With r²SCAN+rVV10, we obtain for a surface Ru atom (bonded to O and 9 Ru, and to C of the adsorbate; 1.1 Å below the adsorbate-free surface's top heavy atom) beside intact adsorbed hexafluoroacetylacetone (enol) on 0.25 ML O(hcp)/Ru(0001)-(2×2) (coverage 0.99 × 10¹⁴ cm⁻²) a d(Ru–O) of 2.05 Å, a shortest Ru-Ru bond distance of 2.61 Å, a longest Ru-Ru bond distance of 2.83 Å and a Ru(surface)-C(adsorbate) bond distance of 2.11 Å.